r2SCAN+rVV10 run on Co adatom (single) on Co(0001), top layer Co_3Sb in composition (remark: not checked against measurements; the adatom is metastable, as it's lower once it enters or rearranges the surface; the program warned about an electronic state; the added element's arrangement is assumed) finished: exchange diffusion barrier with a surface atom = 0.847 eV
RPBE run on single W adatom on the Cu(100) surface whose outermost layer is one-quarter Ni (remark: not checked against measurements; probably depends on the cell's size; functionals disagree on its spin; the added element's arrangement is assumed) finished: exchange diffusion barrier with a surface atom = 0.378 eV